First-principles data

Q: What does rev-vdW-DF2//r²SCAN+rVV10 give for the reaction MoOCl4 → MoOCl3* + Cl* (opening one of the surface's Si-Ge bonds) on Si0.5Ge0.5(100), with OH on each dimer's Si and H on its Ge, on alternate sides of the row (1.22 nm² cell) (remark: r2SCAN+rVV10 missed its lab check on barriers; a lower path may exist; an electron probably moves on adsorption; one random arrangement of the alloy; the saddle covers only part of the step; the saddle may be that of another motion)?
A: The activation energy from the adsorbed state is 1.38 eV.

Task: estimate the r²SCAN+rVV10 result for the reaction C8H17S* + H* → OctSH at a full inhibitor layer of 1-octanethiol (bound by OctSH + OH* → C8H17S* + H2O; 4.2 per nm²) on a-HfO2 with an OH site density of 6.7 sites/nm² (surface cell area 1.19 nm²) (remark: one patch of a glass that a learned potential made).
Answer: d_TS(H–S) of the bond formed in the reaction 1.67 angstrom, d_TS(O–H) of the bond cleaved in the reaction 1.26 angstrom, d_TS(S–Hf) of the bond cleaved in the reaction 2.73 angstrom, lower bound on the imaginary frequency of the transition state 1071 cm⁻¹ and zero-point energy correction to the activation energy -0.14 eV

Task: estimate the transition-state theory on optB88-vdW//r²SCAN+rVV10 result for the reaction O-[C3H9Si]* + HfCl4 → O-HfCl3* + [C3H9Si]Cl at a full inhibitor layer of (dimethylamino)trimethylsilane (bound by SiMe3(NMe2) + H* → SiC3H9* + C2H7N; 2.3 per nm²), less one molecule per cell, on hydroxylated rutile SnO2(110), with 4.7 terminal OH and 4.7 bridging OH per nm² (1.29 nm² slab cell, gas phase at 10 Pa) (remark: not checked against measurements; from a constrained structure, not a true saddle; sensitive to the slab's thickness; with estimated vibrations).
Answer: log10 of the net rate per site in s⁻¹ at 150 °C, ignoring competing reactions -18.0, log10 of the net rate per site in s⁻¹ at 250 °C, ignoring competing reactions -12.1 and log10 of the net rate per site in s⁻¹ at 350 °C, ignoring competing reactions -8.3

Q: What does r²SCAN+rVV10 give for the reaction MoCl5 → MoCl4* + Cl* at a full inhibitor layer of aniline (bound by aniline → C6H6N* + ½ H2; 3.0 per nm²), less one molecule per cell, on bare Rh(111) slab (surface cell area 0.99 nm²) (remark: other bonds change too; r2SCAN+rVV10's magnetism here may be an artefact; the inhibitors move aside, over an unknown barrier)?
A: The Bader atomic charge of the Mo atom taking part in the reaction, at the transition state is 1.52 e and the Bader atomic charge of the Cl atom taking part in the reaction, at the transition state is -0.48 e.

Q: What does r²SCAN+rVV10 give for bis(cyclopentadienyl)dimethylhafnium adsorbed on a full inhibitor layer of acetic acid (bound by AcOH → C2H3O2* + ½ H2; 7.6 per nm²), less one molecule per cell, on bare Ru(0001) (1.57 nm² cell) (remark: not checked against measurements)?
A: The molecular adsorption energy (negative if bound) is -0.50 eV.

Task: estimate the rev-vdW-DF2//r²SCAN+rVV10 result for H2 adsorbed on amorphous WO3 with 4.1 OH per nm² (a model of tungsten's native oxide), carrying the product of O-H* + Ru(EtCp)(NC4H4) → O-Ru(EtCp)* + pyrrole (surface cell area 1.46 nm²) (remark: not checked against measurements; includes a rearrangement of the surface; one patch of a glass that a learned potential made; the reference surface relaxed to a lower form).
Answer: molecular adsorption energy (negative if bound) -0.42 eV

Task: estimate the rev-vdW-DF2//r²SCAN+rVV10 result for the reaction Ru(tmm)(CO)3 → Ru(tmm)(CO)2* + CO* (Ru(tmm)(CO)3 = tricarbonyl(trimethylenemethane)ruthenium) at a full inhibitor layer of p-toluidine (bound by toluidine → C7H8N* + ½ H2; 4.0 per nm²), less one molecule per cell, on bare Cu(111) (1.48 nm² cell) (remark: not checked against measurements; the inhibitors move aside, over an unknown barrier).
Answer: ΔE_rxn (separated reactants → adsorbed products) -0.39 eV

Q: What does r²SCAN+rVV10 give for the reaction Ru(dmpd)* + H2 → RuH* + Hdmpd on amorphous Si3N4 with 4.3 NH2 and 4.3 NH per nm², carrying the product of N-H* + Ru(dmpd)2 → N-Ru(dmpd)* + Hdmpd (surface cell area 1.16 nm²) (remark: one patch of a glass that a learned potential made; the precursor's own reaction is doubtful; the saddle covers only part of the step; the slab has a lower form)?
A: The d_TS(H–C) of the bond formed in the reaction is 1.65 angstrom, the d_TS(Ru–H) of the bond formed in the reaction is 1.63 angstrom, the transition-state distance of the cleaved H-H bond is 1.72 angstrom and the lower bound on the imaginary frequency of the transition state is 679 cm⁻¹.

Task: estimate the transition-state theory on rev-vdW-DF2//r²SCAN+rVV10 result for H2 adsorbed on methylated amorphous SiO2 (a model of SiOCH), with 2.8 Si-CH3 and 1.4 OH per nm², carrying the product of O-H* + Mo(C6H6)2 → O-Mo(C6H6)(C6H6·H)* (1.45 nm² slab cell, gas phase at 10 Pa) (remark: not checked against measurements; one patch of a glass that a learned potential made; the slab may have a lower form).
Answer: common logarithm of the fraction of sites occupied by the intact molecule at equilibrium at 250 °C, disregarding reactions -7.6

Task: estimate the transition-state theory on ωB97M-V//r²SCAN+rVV10 result for the reaction O-H* + MoO2(acac)2 → O-MoO2(acac)* + Hacac (MoO2(acac)2 = bis(acetylacetonato)dioxomolybdenum) at a full inhibitor layer of bis(dimethylamino)dimethylsilane (bound by SiMe2(NMe2)2 + H* → SiC4H12N* + C2H7N; 1.8 per nm²) on amorphous Al2O3 with 7.2 OH per nm² (1.11 nm² cell, gas at 10 Pa) (remark: not checked against measurements; one patch of a glass that a learned potential made; the slab has a lower form; with estimated vibrations).
Answer: E_a for desorption of the gaseous product (Arrhenius, 250 °C) 0.53 eV and lg(k_des/s⁻¹) for gaseous product desorption, T = 250 °C 12.8

Task: estimate the transition-state theory on rev-vdW-DF2//r²SCAN+rVV10 result for the reaction MoCl5 → MoCl4* + Cl* at a full inhibitor layer of 1-octanethiol (bound by OctSH → C8H17S* + ½ H2; 6.1 per nm²) on bare W(110) slab (1.48 nm² slab cell, gas phase at 10 Pa) (remark: not checked against measurements; from a constrained structure, not a true saddle; the adsorbed precursor is ionized, so this holds only at about one per cell; the final products' energy is unknown; the top may be a constrained point on the way into the layer; with estimated vibrations).
Answer: log10 of the net rate per site in s⁻¹ at 250 °C, ignoring competing reactions -46.1, log10 of the net rate per site in s⁻¹ at 400 °C, ignoring competing reactions -36.1 and log10 of the net rate per site in s⁻¹ at 550 °C, ignoring competing reactions -29.7

Q: What does optB88-vdW//r²SCAN+rVV10 give for the reaction [C6H6N]* + Hf(NMe2)4 → NMe2* + [C6H6N]Hf(NMe2)3 (Hf(NMe2)4 = tetrakis(dimethylamido)hafnium) at a full inhibitor layer of aniline (bound by aniline → C6H6N* + ½ H2; 3.9 per nm²) on Mo(110)-(2×1)-O (0.5 ML, threefold hollow sites) (surface cell area 1.82 nm²) (remark: not checked against measurements; from a constrained structure, not a true saddle)?
A: The saddle-point energy relative to the isolated reactants is 2.41 eV and the activation energy from the adsorbed state is 3.38 eV.

Task: estimate the r²SCAN+rVV10 result for the reaction MoOCl3* + H2 → MoHCl3(OH)* on amorphous Ta2O5 with 4.7 OH per nm², carrying the product of O-H* + MoOCl4 → O-MoOCl3* + HCl (1.27 nm² cell) (remark: not checked against measurements; one patch of a glass that a learned potential made; the precursor's own reaction is doubtful; the slab has a lower form).
Answer: activation energy from the adsorbed state 1.89 eV, saddle-point energy relative to the isolated reactants 1.81 eV and ΔE, separated reactants → adsorbed products, annealed surface 0.53 eV

Q: What does rev-vdW-DF2//r²SCAN+rVV10 give for the reaction O-H* + Hf(MeCp)2Me2 → O-Hf(MeCp)2Me* + CH4 (Hf(MeCp)2Me2 = dimethylbis(methylcyclopentadienyl)hafnium) on amorphous MoO3 with 4.1 OH per nm² (a model of molybdenum's native oxide) (1.46 nm² cell) (remark: r2SCAN+rVV10 missed its lab check on barriers; from a constrained structure, not a true saddle; one patch of a glass that a learned potential made)?
A: The activation energy from the adsorbed state is 0.35 eV and the saddle-point energy relative to the isolated reactants is -0.45 eV.

Task: estimate the transition-state theory on r²SCAN+rVV10 result for the reaction RuO4 → RuO3* + O* at a full inhibitor layer of CF3COOH (bound by CF3COOH → C2O2F3* + ½ H2; 5.6 per nm²) on pristine TiN(100) (1.78 nm² slab cell, gas phase at 10 Pa) (remark: not checked against measurements; from a constrained structure, not a true saddle; other bonds change too; the inhibitors move aside, over an unknown barrier; the top is only an upper limit; the top may be a constrained point on the way into the layer; with estimated vibrations).
Answer: log10 of the back-reaction rate constant in s⁻¹ at 250 °C -1.1

Q: What does optB88-vdW//r²SCAN+rVV10 give for tetrakis(tert-butoxo)hafnium adsorbed on amorphous InGaZnO4 with 6.9 OH per nm² (2.33 nm² cell) (remark: not checked against measurements; includes a rearrangement of the surface; one patch of a glass that a learned potential made; the adsorbed molecule has a nearly broken bond; the slab has a lower form)?
A: The molecular adsorption energy (negative if bound) is -2.88 eV.